First-principles data

When hydrogen in an interstitial position adjacent to a native nitrogen interstitial in wurtzite GaN is calculated with r2SCAN, the binding energy Eb (positive = bound) for H_i^1+ + N_i^1+ ⇌ (H_i–N_i)^2+ is -0.08 eV, the binding energy Eb (positive = bound) for H_i^1+ + N_i^0 ⇌ (H_i–N_i)^1+ is 1.78 eV and the binding energy Eb (positive = bound) for H_i^1+ + N_i^1- ⇌ (H_i–N_i)^0 is 2.62 eV.
When aluminum substituting for germanium in wurtzite-stannite Cu2HgGeS4 (in the growth that favours it most) is calculated with r2SCAN with HSE06 band edges, the E_form (EF at midgap) is 0.43 eV.
We ran r2SCAN on the (101) face of zircon (ZrSiO4) (top layer Zr, then 2 O) and found that its outward displacement of the outermost Zr atoms relative to the slab centre is -0.34 angstrom.
When a tin-site vacancy in Cd1 Cu2 S1 Se3 Sn1 (Cm) is calculated with r2SCAN with HSE06 band edges (remark: further charges may be stable), the no. of unpaired e⁻ (charge +1) is 1, the no. of unpaired e⁻ (charge 0) is 0.00 and the no. of unpaired e⁻ (charge -2) is 0.00.
When the (100) face of P6 Sb4 Se18 (P21/c) (top layer 2 Se, then Se) is calculated with r2SCAN+rVV10, the work function Φ is 5.3 eV.
When C on N's site in ScGa7N8 (Cm) (site 2a at 0.69 0 0.0, in the growth that favours it most) is calculated with r2SCAN with HSE06 band edges (remark: further charges may be stable), the E_form (EF at midgap) is 1.82 eV.
When the (10-10) face of Co1 O5 Zn4 (P3m1) (top layer Zn5O5, then Zn3Co2O5, from the bulk band edges) is calculated with r2SCAN+U, the E_vac − E_CBM is 4.8 eV.
When the (11-1) surface of alpha-NiMoO4 (C2/m) (ending in 2 O over O) is calculated with r2SCAN+U, the magnetic moment within the atomic spheres of the uppermost Ni atoms is 1.61 μ_B.
We ran r2SCAN+rVV10 on the (011) surface of Ge3F8 (P21/c) (ending in Ge over F) and found that its surface energy σ is 0.4 J m⁻².
When hydrogen in an interstitial position in Br2 Zn1 (I41/acd) (in the growth that favours it most) is calculated with r2SCAN+rVV10 with HSE06 band edges, the formation energy at the VBM for charge state +1 is -0.22 eV, the formation energy at the VBM for charge state 0 is 2.89 eV and the formation energy at the VBM for charge state -1 is 4.87 eV.
We ran HSE06 on boron substituting for silicon adjacent to carbon substituting for nitrogen in sinoite (Si2N2O) (remark: B_Si–C_N(+2) has rearranged away from the named sites; the host may rearrange around B_Si–C_N(+2); B_Si–C_N can rearrange into a lower defect) and found that its (2+/0) thermodynamic transition level above the valence band edge is 1.04 eV and its (2+/0) thermodynamic transition level below the conduction band edge is 5.57 eV.
When a titanium antisite on the silver site in Ag2 O9 Ti4 (C2/m) (site 4i at 0.02 0 0.38) is calculated with r2SCAN with HSE06 band edges (remark: further charges may be stable), the no. of unpaired e⁻ (charge +3) is 0.00, the no. of unpaired e⁻ (charge +2) is 1 and the no. of unpaired e⁻ (charge 0) is 1.
When Au3 Ba6 In1 (P21/m) is calculated with r2SCAN, the theoretical electronic band gap is 0.0 eV.
When the (010) surface of LiLa4CuO8 (Cmmm) (ending in O over O and 2 La, from the bulk band edges) is calculated with r2SCAN, the E_vac − E_VBM is 4.9 eV.
When a random substitutional alloy of Ba1.875Sr1.125GeO (Pnma) is calculated with r2SCAN+rVV10, the atomic volume is 29 Å3/atom.
When the (011) face of C7H6NNaO3S2 (P212121) (top layer H, then O (out of NaCHO2N), CH, O, S (out of CS), a half layer of C2H4, C (out of CS), C2HO, NaCHON (out of NaCHO2N), C and C2H2S, from the bulk band edges) is calculated with HSE06, the E_vac − E_VBM is 6.8 eV.
We ran r2SCAN on 6H-ZnS and found that its energy above hull (E_hull) is 0.0 meV atom⁻¹, its cohesive energy Ec is 3.19 eV per atom and its theoretical density is 4.13 g cm⁻³. In experiments on it, the density is 4.099 g/cm³ (6H). In experiments on ZnS (phase not stated), the cohesive energy is 3.18 eV per atom (heats of formation).
We ran r2SCAN on the (310) surface of Ti5Te4 (I4/m) (ending in Te over Ti, Te and Ti) and found that its magnetic moment within the atomic spheres of the uppermost Ti atoms is 1.31 μ_B.
We ran PBE0 on a nitrogen-site vacancy adjacent to hydrogen in an interstitial position in β-Si3N4 and found that its binding energy Eb (positive = bound) for V_N^1+ + H_i^1+ ⇌ (V_N–H_i)^2+ is 0.19 eV, its binding energy Eb (positive = bound) for V_N^1- + H_i^1- ⇌ (V_N–H_i)^2- is 1.13 eV and its binding energy Eb (positive = bound) for V_N^2- + H_i^1- ⇌ (V_N–H_i)^3- is 0.51 eV.
When the (001) face of Br5 Sn2 Tl1 (I4/mcm) (top layer a half layer of Tl, then 2 Br) is calculated with r2SCAN+rVV10, the outward displacement of the outermost Tl atoms relative to the slab centre is -0.41 angstrom.
When the (111) face of Al18 Mg3 Ti2 (Fd-3m) (top layer Mg, then 3 Al) is calculated with r2SCAN, the work function Φ is 4.1 eV.
We ran HSE06 on Ba1 F4 Sn1 (P4/nmm) and found that its theoretical monolayer bandgap Eg is 5.08 eV.
We ran r2SCAN+rVV10 with HSE06 band edges on strontium substituting for gold in Au2 O10 Se3 (Cmc21) (remark: further charges may be stable) and found that its free-to-bound emission linewidth at room temperature (hole capture in charge state -1) is 0.34 eV.
We ran r2SCAN on F on O's site next to a vacancy of O in alpha-SnO (P4/nmm) and found that its metastable (3+/2+) thermodynamic transition level above the valence band edge is 0.07 eV and its metastable (2+/1+) thermodynamic transition level above the valence band edge is -0.18 eV.